YTeCl [Pmmn]; an optimally tuned hybrid (PBE-based, with a spin-orbit correction); calculated excess of the least direct gap over the band gap, by the optimally tuned hybrid: 0.34 eV
K₂ZnTe₂ [I4/mmm]; an optimally tuned hybrid (PBE-based, with a spin-orbit correction); calculated excess of the least direct gap over the band gap, by the optimally tuned hybrid: 0.49 eV
YP₃O₉ (yttrium metaphosphate) [C222₁]; an optimally tuned hybrid (PBE-based, with a spin-orbit correction); calculated excess of the least direct gap over the band gap, by the optimally tuned hybrid: 0.00 eV
LiSrSb [P63/mmc]; an optimally tuned hybrid (PBE-based, with a spin-orbit correction); calculated excess of the least direct gap over the band gap, by the optimally tuned hybrid: 0.45 eV
rhombohedral lead zirconate [R3c]; an optimally tuned hybrid (PBE-based, with a spin-orbit correction); calculated excess of the least direct gap over the band gap, by the optimally tuned hybrid: 0.00 eV
NaSi (sodium silicide) [P-43n]; an optimally tuned hybrid (PBE-based); calculated excess of the least direct gap over the band gap, by the optimally tuned hybrid: 0.03 eV; tuned share of exact exchange at short range: 27.2 %; spread of the Wannier function that it's tuned on: 6.17 Å²
LaZnPO [P4/nmm]; an optimally tuned hybrid (PBE-based, with a spin-orbit correction); calculated excess of the least direct gap over the band gap, by the optimally tuned hybrid: 0.00 eV
Na₂HfF₆ (sodium hexafluorohafnate) [R3]; an optimally tuned hybrid (PBE-based, with a spin-orbit correction); calculated excess of the least direct gap over the band gap, by the optimally tuned hybrid: 0.00 eV
Ga2AsP [P3m1]; an optimally tuned hybrid (PBE-based, with a spin-orbit correction); calculated excess of the least direct gap over the band gap, by the optimally tuned hybrid: 0.00 eV
vacancy-ordered double perovskite cesium hexabromoplatinate; an optimally tuned hybrid (PBE-based, with a spin-orbit correction); calculated excess of the least direct gap over the band gap, by the optimally tuned hybrid: 0.11 eV
LiInS₂ (lithium thioindate) [Cm]; an optimally tuned hybrid (PBE-based, with a spin-orbit correction); calculated excess of the least direct gap over the band gap, by the optimally tuned hybrid: 0.00 eV
tetragonal potassium azide [I4/mcm]; an optimally tuned hybrid (PBE-based); calculated excess of the least direct gap over the band gap, by the optimally tuned hybrid: 0.00 eV; tuned share of exact exchange at short range: 43.6 %; spread of the Wannier function that it's tuned on: 2.37 Å²
vacancy-ordered double perovskite cesium hexabromopalladate(IV); an optimally tuned hybrid (PBE-based, with a spin-orbit correction); calculated excess of the least direct gap over the band gap, by the optimally tuned hybrid: 0.13 eV
Ba₂LuNbO₆ [Fm-3m]; an optimally tuned hybrid (PBE-based, with a spin-orbit correction); calculated excess of the least direct gap over the band gap, by the optimally tuned hybrid: 0.00 eV
B1 barium selenide; an optimally tuned hybrid (PBE-based, with a spin-orbit correction); calculated excess of the least direct gap over the band gap, by the optimally tuned hybrid: 0.22 eV
In(TeO3)Cl [P21/c]; an optimally tuned hybrid (PBE-based, with a spin-orbit correction); calculated excess of the least direct gap over the band gap, by the optimally tuned hybrid: 0.07 eV
BaAgSF [P4/nmm]; an optimally tuned hybrid (PBE-based, with a spin-orbit correction); calculated excess of the least direct gap over the band gap, by the optimally tuned hybrid: 0.00 eV
ZnGeN2 [I-42d]; an optimally tuned hybrid (PBE-based, with a spin-orbit correction); calculated excess of the least direct gap over the band gap, by the optimally tuned hybrid: 0.00 eV
RbZnP3O9 [R3]; an optimally tuned hybrid (PBE-based, with a spin-orbit correction); calculated excess of the least direct gap over the band gap, by the optimally tuned hybrid: 0.33 eV
AlHTe [Pmn2₁]; an optimally tuned hybrid (PBE-based, with a spin-orbit correction); calculated excess of the least direct gap over the band gap, by the optimally tuned hybrid: 0.04 eV
Li₄GeO₄ (lithium orthogermanate) [Cmcm]; an optimally tuned hybrid (PBE-based, with a spin-orbit correction); calculated excess of the least direct gap over the band gap, by the optimally tuned hybrid: 0.00 eV
anti-Ruddlesden–Popper Ba4As2O [I4/mmm]; an optimally tuned hybrid (PBE-based, with a spin-orbit correction); calculated excess of the least direct gap over the band gap, by the optimally tuned hybrid: 0.00 eV
Ca2RuH4 [Cmcm]; an optimally tuned hybrid (PBE-based, with a spin-orbit correction); calculated excess of the least direct gap over the band gap, by the optimally tuned hybrid: 0.06 eV
Li₂BaW₂O₈ [P-3]; an optimally tuned hybrid (PBE-based, with a spin-orbit correction); calculated excess of the least direct gap over the band gap, by the optimally tuned hybrid: 0.00 eV